Simulation summary

We ran r2SCAN+rVV10 on Ba2F2Te (#139) (absolute temperature 600 K) and found that its cubic anharmonic force as a percentage of the harmonic force at classical thermal displacements is 30, its Γ_4ph as a percentage of Γ_total for heat-carrying phonons is 20 and its percentage of κ_lat carried by phonon coherences is 6.

We ran r²SCAN on Bi2Ni4Sb2Zr3 (#121) (absolute temperature 600 K) and found that its cubic anharmonic force as a percentage of the harmonic force at classical thermal displacements is 19, its Γ_4ph as a percentage of Γ_total for heat-carrying phonons is 5 and its percentage of κ_lat carried by phonon coherences is 6.

We ran r2SCAN+U on Cr2O6SnSr (#146) (absolute temperature 600 K) and found that its cubic anharmonic force as a percentage of the harmonic force at classical thermal displacements is 20, its Γ_4ph as a percentage of Γ_total for heat-carrying phonons is 8 and its percentage of κ_lat carried by phonon coherences is 8.

We ran r²SCAN on La2CuN2F2 (I4/mmm) (at 300 K) and found that its cubic anharmonic force as a percentage of the harmonic force at classical thermal displacements is 18, its Γ_4ph as a percentage of Γ_total for heat-carrying phonons is 9 and its percentage of κ_lat carried by phonon coherences is 6.

When Cr3GaTe8Zn2 (#166) (absolute temperature 300 K) is calculated with r2SCAN+rVV10, the cubic anharmonic force as a percentage of the harmonic force at classical thermal displacements is 19, the Γ_4ph as a percentage of Γ_total for heat-carrying phonons is 7 and the percentage of κ_lat carried by phonon coherences is 2.

We ran r²SCAN on Ce3MnGaS7 (P63) (at 600 K) and found that its cubic anharmonic force as a percentage of the harmonic force at classical thermal displacements is 26, its Γ_4ph as a percentage of Γ_total for heat-carrying phonons is 9 and its percentage of κ_lat carried by phonon coherences is 28.

When ordered SrTe0.25S0.75 (#166) (absolute temperature 300 K) is calculated with r2SCAN+rVV10, the cubic anharmonic force as a percentage of the harmonic force at classical thermal displacements is 18, the Γ_4ph as a percentage of Γ_total for heat-carrying phonons is 8 and the percentage of κ_lat carried by phonon coherences is 2.

When Ni3C (R-3c) (at 600 K) is calculated with r²SCAN, the cubic anharmonic force as a percentage of the harmonic force at classical thermal displacements is 29, the Γ_4ph as a percentage of Γ_total for heat-carrying phonons is 24 and the percentage of κ_lat carried by phonon coherences is 13.

When alpha-LiNOSi (absolute temperature 600 K) is calculated with r²SCAN, the cubic anharmonic force as a percentage of the harmonic force at classical thermal displacements is 19, the Γ_4ph as a percentage of Γ_total for heat-carrying phonons is 11 and the percentage of κ_lat carried by phonon coherences is 9.

We ran r2SCAN+rVV10 on MnPS3 (R-3) (at 300 K) and found that its cubic anharmonic force as a percentage of the harmonic force at classical thermal displacements is 16, its Γ_4ph as a percentage of Γ_total for heat-carrying phonons is 8 and its percentage of κ_lat carried by phonon coherences is 3.

When F6O4PbZr3 (#225) (absolute temperature 600 K) is calculated with r²SCAN, the cubic anharmonic force as a percentage of the harmonic force at classical thermal displacements is 19, the Γ_4ph as a percentage of Γ_total for heat-carrying phonons is 13 and the percentage of κ_lat carried by phonon coherences is 40.

We ran r²SCAN on Ba2Sc2O5 (Pnma) (at 300 K) and found that its cubic anharmonic force as a percentage of the harmonic force at classical thermal displacements is 16, its Γ_4ph as a percentage of Γ_total for heat-carrying phonons is 9 and its percentage of κ_lat carried by phonon coherences is 18.

We ran r²SCAN on chalcopyrite MgN2Si (absolute temperature 300 K) and found that its cubic anharmonic force as a percentage of the harmonic force at classical thermal displacements is 12, its Γ_4ph as a percentage of Γ_total for heat-carrying phonons is 2 and its percentage of κ_lat carried by phonon coherences is 1.

We ran r2SCAN+rVV10 on P2PtS6 (#5) (absolute temperature 600 K) and found that its cubic anharmonic force as a percentage of the harmonic force at classical thermal displacements is 20, its Γ_4ph as a percentage of Γ_total for heat-carrying phonons is 11 and its percentage of κ_lat carried by phonon coherences is 2.

When Mg2SnGeP4 (I-4) (at 300 K) is calculated with r²SCAN, the cubic anharmonic force as a percentage of the harmonic force at classical thermal displacements is 17, the Γ_4ph as a percentage of Γ_total for heat-carrying phonons is 6 and the percentage of κ_lat carried by phonon coherences is 1.

We ran r2SCAN+rVV10 on GaSe (#12) (absolute temperature 300 K) and found that its cubic anharmonic force as a percentage of the harmonic force at classical thermal displacements is 17, its Γ_4ph as a percentage of Γ_total for heat-carrying phonons is 7 and its percentage of κ_lat carried by phonon coherences is 1.

We ran r²SCAN on AgCa2O6Ru (#146) (absolute temperature 600 K) and found that its cubic anharmonic force as a percentage of the harmonic force at classical thermal displacements is 27, its Γ_4ph as a percentage of Γ_total for heat-carrying phonons is 11 and its percentage of κ_lat carried by phonon coherences is 28.

When Li2SnF6 (P42/mnm) (at 300 K) is calculated with r²SCAN, the cubic anharmonic force as a percentage of the harmonic force at classical thermal displacements is 20, the Γ_4ph as a percentage of Γ_total for heat-carrying phonons is 12 and the percentage of κ_lat carried by phonon coherences is 17.

We ran r2SCAN+U on MgMnO2 (R-3m) (at 300 K) and found that its cubic anharmonic force as a percentage of the harmonic force at classical thermal displacements is 15, its Γ_4ph as a percentage of Γ_total for heat-carrying phonons is 8 and its percentage of κ_lat carried by phonon coherences is 3.

We ran r²SCAN on IrO6SrTi (#149) (absolute temperature 600 K) and found that its cubic anharmonic force as a percentage of the harmonic force at classical thermal displacements is 23, its Γ_4ph as a percentage of Γ_total for heat-carrying phonons is 18 and its percentage of κ_lat carried by phonon coherences is 24.

We ran r2SCAN+U on Ni2O4Zn (#88) (absolute temperature 600 K) and found that its cubic anharmonic force as a percentage of the harmonic force at classical thermal displacements is 23, its Γ_4ph as a percentage of Γ_total for heat-carrying phonons is 6 and its percentage of κ_lat carried by phonon coherences is 6.

When Ac2GeCl2 (P-3m1) (at 600 K) is calculated with r2SCAN+rVV10, the cubic anharmonic force as a percentage of the harmonic force at classical thermal displacements is 29, the Γ_4ph as a percentage of Γ_total for heat-carrying phonons is 12 and the percentage of κ_lat carried by phonon coherences is 8.

We ran r2SCAN+U on MgMn2O6Sn (#146) (absolute temperature 600 K) and found that its cubic anharmonic force as a percentage of the harmonic force at classical thermal displacements is 21, its Γ_4ph as a percentage of Γ_total for heat-carrying phonons is 8 and its percentage of κ_lat carried by phonon coherences is 12.

We ran r2SCAN+rVV10 on Bi3LaS6 (#11) (absolute temperature 600 K) and found that its cubic anharmonic force as a percentage of the harmonic force at classical thermal displacements is 28, its Γ_4ph as a percentage of Γ_total for heat-carrying phonons is 15 and its percentage of κ_lat carried by phonon coherences is 36.

When GeO8Y4 (#62) (absolute temperature 600 K) is calculated with r²SCAN, the cubic anharmonic force as a percentage of the harmonic force at classical thermal displacements is 20, the Γ_4ph as a percentage of Γ_total for heat-carrying phonons is 26 and the percentage of κ_lat carried by phonon coherences is 39.

When CaF6MgZn (#163) (absolute temperature 300 K) is calculated with r²SCAN, the cubic anharmonic force as a percentage of the harmonic force at classical thermal displacements is 22, the Γ_4ph as a percentage of Γ_total for heat-carrying phonons is 8 and the percentage of κ_lat carried by phonon coherences is 11.

We ran r2SCAN+rVV10 on Ba3MnS6U (#167) (absolute temperature 300 K) and found that its cubic anharmonic force as a percentage of the harmonic force at classical thermal displacements is 18, its Γ_4ph as a percentage of Γ_total for heat-carrying phonons is 4 and its percentage of κ_lat carried by phonon coherences is 11.

When Ag2SiTe3 (#36) (absolute temperature 300 K) is calculated with r2SCAN+rVV10, the cubic anharmonic force as a percentage of the harmonic force at classical thermal displacements is 23, the Γ_4ph as a percentage of Γ_total for heat-carrying phonons is 30 and the percentage of κ_lat carried by phonon coherences is 18.

We ran r2SCAN+rVV10 on CrSbSe3 (P21/m) (at 600 K) and found that its cubic anharmonic force as a percentage of the harmonic force at classical thermal displacements is 26, its Γ_4ph as a percentage of Γ_total for heat-carrying phonons is 8 and its percentage of κ_lat carried by phonon coherences is 5.

We ran r²SCAN on D022 Al3Ta (absolute temperature 600 K) and found that its cubic anharmonic force as a percentage of the harmonic force at classical thermal displacements is 16, its Γ_4ph as a percentage of Γ_total for heat-carrying phonons is 9 and its percentage of κ_lat carried by phonon coherences is 2.

We ran r²SCAN on Ru2Sb3P (Pm) (at 300 K) and found that its cubic anharmonic force as a percentage of the harmonic force at classical thermal displacements is 13, its Γ_4ph as a percentage of Γ_total for heat-carrying phonons is 4 and its percentage of κ_lat carried by phonon coherences is 0.00.

We ran r²SCAN on CrB-type BNb (absolute temperature 600 K) and found that its cubic anharmonic force as a percentage of the harmonic force at classical thermal displacements is 14, its Γ_4ph as a percentage of Γ_total for heat-carrying phonons is 21 and its percentage of κ_lat carried by phonon coherences is 0.00.